{"compound": "BaPb3(0001) surface", "space_group": "R-3m", "system": "thickness t = 22.9 Å", "method": "r²SCAN", "remark": "doubtful: it includes the strain energy of another functional's geometry", "surface energy γ [J/m^2]": 0.4}
{"compound": "ZrO2(1 0 0) surface", "space_group": "Pca21", "system": "thickness t = 10.4 Å", "method": "WC", "remark": "doubtful: it includes the strain energy of another functional's geometry", "surface energy γ [J/m^2]": 1.4, "experiment": "ZrO2 (amorphous): mean surface energy 0.7 J/m² (surface enthalpy, derived from calorimetric data)"}